Computed values

Q: What does DFT-r2SCAN give for orthorhombic UNiGe (Pnma, No. 62)?
A: The magnetic moment is 0.00 μB/atom.

Q: What does DFT-r2SCAN give for Li5Tc3O13 (P21)?
A: The magnetic moment is 0.00 μB/atom.

Q: What does DFT-r2SCAN give for orthorhombic CaMnGe (Amm2, No. 38) (remark: the magnetic order is undecided)?
A: The magnetic moment is 0.42 μB/atom.

Task: estimate the DFT-r2SCAN result for SrPtIn (Pnma).
Answer: magnetic moment 0.00 μB/atom

Q: What does DFT-r2SCAN give for FeRhGe (F-43m)?
A: The magnetic moment is 1.00 μB/atom.

Task: estimate the DFT-r2SCAN result for rhombohedral Y3Ir2 (R-3, No. 148).
Answer: magnetic moment 0.00 μB/atom

Task: estimate the DFT-r2SCAN result for triclinic CuMn7O12 (P1, No. 1).
Answer: magnetic moment 0.20 μB/atom

Task: estimate the DFT-r2SCAN result for monoclinic ordered Sr0.5Ca1.5N3 (Cm, No. 8).
Answer: magnetic moment 0.00 μB/atom

Q: What does r²SCAN+D4 give for rhombohedral SeBr2 (R-3, No. 148)?
A: The magnetic moment is 0.00 μB/atom.

Q: What does r²SCAN+rVV10 give for CuZr2NbSe6 (R-3)?
A: The magnetic moment is 0.00 μB/atom.

Q: What does DFT-HSE06 give for orthorhombic SrB4O7 (Pmn21, No. 31)?
A: The magnetic moment is 0.00 μB/atom.

Q: What does DFT-r2SCAN give for tetragonal KNi2TeSe (P4/mmm, No. 123) (remark: the magnetic order is undecided)?
A: The magnetic moment is 0.38 μB/atom.

Task: estimate the r²SCAN+U result for orthorhombic LiCoO2 (Pna21, No. 33).
Answer: magnetic moment 0.00 μB/atom

Task: estimate the r²SCAN+rVV10 result for SrYNI2 (C2/m).
Answer: magnetic moment 0.00 μB/atom

Task: estimate the DFT-PBE result for trigonal NbB4N4 (P3m1, No. 156).
Answer: magnetic moment 0.00 μB/atom

Q: What does DFT-r2SCAN give for hexagonal HfTi8C (P63/mmc, No. 194)?
A: The magnetic moment is 0.00 μB/atom.